DFT results

Calculations on the (010) Sr2AgGe2 surface (space group C2/m) (9.3 Å film) with HISS (remark: doubtful: it includes the strain energy of another functional's geometry) yield a surface energy of 0.87 J/m2.
With rVV10, we obtain for the point defect Se_{Br} (site 1 of 2) in Tl2ReBr6 (space group C2/m) (1 in 24) (remark: not the ground state) a substitution energy of 1.30 eV.
With DFT (r2SCAN), we obtain for a neutral Ca vacancy in Ca2TiO4 (space group Fddd) (28-atom cell, from the pure elements) a formation energy of 10.23 eV.
Calculations on the point defect Hf_{Sb} in rhombohedral Sb (space group R-3m) (1 in 54) with rev-vdW-DF2 (remark: doubtful: it includes the strain energy of another functional's geometry) yield a substitution energy of 0.86 eV.
Calculations on KRuO3 (space group P21/c) with hybrid DFT (HSE06) yield a formation energy of -1.25 eV/atom.
Calculations on the neutral point defect Va_{S} in TiPt2S2Se4 (space group P-3m1) (36-atom cell, from the pure elements) with DFT (r2SCAN) (remark: doubtful: it includes the strain energy of another functional's geometry) yield a formation energy of 2.39 eV.
With DFT (r2SCAN), we obtain for ordered Mo0.5W0.5PtPd (space group Pmm2) a density of states within about 0.4 eV of the Fermi level of 0.551 states/eV per atom.
Calculations on the point defect Ga_{Mo} in majindeite (Mg2Mo3O8) (1 in 6) with PBEsol+DMFT (remark: doubtful: a label or description may not fit the structure that was computed) yield a largest lasting moment of a d shell in the paramagnet of 0.308 μB and a largest instantaneous moment of a d shell of 1.586 μB.
With SOGGA, we obtain for the (11-20) ordered Cd0.6Hg0.2Zn0.2S surface (space group R3m) (4.1 Å film) (remark: doubtful: it includes the strain energy of another functional's geometry) a surface energy of 0.30 J/m2.
Calculations on the (110) Cu2O surface (space group Cmcm) (13.1 Å film) with HSE12s (remark: doubtful: it includes the strain energy of another functional's geometry) yield a surface energy of 0.59 J/m2.
With DFT (r2SCAN), we obtain for the point defect B_{C} in Hf4AuZnC2 (space group P-6m2) (1 in 8) a density of states within about 0.4 eV of the Fermi level of 0.566 states/eV per atom.
With DFT (r2SCAN), we obtain for the point defect Sb_{Se} (site 2 of 5) in ordered CdS0.375Se0.625 (space group P3m1) (1 in 15) (remark: doubtful: the moment doesn't fit the electron count, so bands are partly filled on this k-mesh) a net spin moment of the cell of 0.556 μB and a largest spin moment on one atom of 0.170 μB.
Calculations on the (100) BaNiSi surface (space group P4/nmm) (6.0 Å film) with DFT (PBEsol) yield a surface energy of 0.86 J/m2.
Calculations on the (010) ordered Cd0.2Zn0.8S0.6Te0.4 surface (space group Imm2) (8.1 Å film) with DFT (r2SCAN) yield a calculated smallest direct gap of 1.376 eV.
With SOGGA, we obtain for the (010) MgInBr3 surface (space group Pnma) (3.9 Å film) (remark: doubtful: it includes the strain energy of another functional's geometry) a surface energy of 0.13 J/m2.
Calculations on Fr2CoF6 (space group Fm-3m) with TPSSh (remark: doubtful: the cells may be in different spin or electronic states, so their differences needn't come from the stated change) yield a calculated widest gap near the Fermi level of 1.450 eV, a calculated gap between filled and empty levels of 0.999 eV and a largest spin moment on one atom of 0.836 μB.
Calculations on the (010) Y6GaTe5 surface (space group C2/m) (6.4 Å film) with PET-OMat-S (machine-learned potential) yield a surface energy of 0.59 J/m2.
With HISS, we obtain for a (100) film of Ti2Al3 (about 8 Å thick ({110} on the underlying cubic axes), with Ge for the outermost Al) a calculated band gap of 0.00 eV.
With SevenNet-l3i5 (machine-learned potential), we obtain for the neutral point defect Se_{Y} (next to 3 S and 3 Se) in Y6Se2S3 (space group P-1) (33-atom cell, from the pure elements) a formation energy of 2.43 eV.
Calculations on the (010) MgPtPd4 surface (space group Cmmm) (17.4 Å film) with HISS yield a work function of 4.90 eV.
With r2SCAN+D4, we obtain for a sheet of CuSO4 (space group P21/m) (3 layers) (remark: not the ground state) a largest spin moment on one atom of 0.671 μB.
With hybrid DFT (HSE06), we obtain for the (100) Y3Ir surface (space group Pnma) (3.6 Å film) a density of states within about 0.2 eV of the Fermi level of 1.009 states/eV per atom.
With hybrid DFT (HSE06), we obtain for the (010) SrCuMnSe3 surface (space group P21/m) (5.9 Å film) a calculated band gap of 0.00 eV.
Calculations on the (110) NbPt2 surface (space group I4/mmm) (11.9 Å film) with rVV10 (remark: doubtful: it includes the strain energy of another functional's geometry) yield a surface energy of 1.91 J/m2.
Calculations on the point defect Ag_{Cu} in LaCuO3 (space group R-3c) (1 in 8) with HISS yield a density of states within about 0.4 eV of the Fermi level of 0.163 states/eV per atom.
Calculations on the neutral point defect Va_{Au} in Rb4Au2O (space group C2/m) (35-atom cell) with hybrid DFT (HSE06) yield a calculated widest gap near the Fermi level of 1.450 eV and a calculated gap between filled and empty levels of 0.000 eV.
Calculations on the neutral point defect Al_{Cu} in Cu2ZnAlTe4 (space group I-42m) (32-atom cell, from the pure elements) with hybrid DFT (HSE06) (remark: doubtful: it includes the strain energy of another functional's geometry) yield a formation energy of -1.82 eV.
Calculations on Cs2InCrCl6 (space group Fm-3m) with HISS (remark: not the ground state) yield a calculated band gap of 2.64 eV.
Calculations on the point defect As_{P} in BaCu4P2 (space group C2/m) (1 in 10) with hybrid DFT (HSE06) yield a density of states within about 0.4 eV of the Fermi level of 0.265 states/eV per atom.
With DFT (PBEsol), we obtain for the neutral point defect Va_{S} (site 3 of 3) in ordered Hg0.25Zn0.75S0.75Te0.25 (space group R3m) (32-atom cell) (remark: doubtful: the moment doesn't fit the electron count, so bands are partly filled on this k-mesh) a net spin moment of the cell of 0.894 μB and a largest spin moment on one atom of 0.111 μB.
With MACE-MPA-0 (machine-learned potential), we obtain for the neutral point defect Va_{Ru} in Ru2CoAl3 (space group P4/mmm) (24-atom cell, from the pure elements) a formation energy of 1.26 eV.
With DFT (LDA), we obtain for the (001) TiGa surface (space group I41/amd) (14.4 Å film) a density of states within about 0.2 eV of the Fermi level of 0.675 states/eV per atom.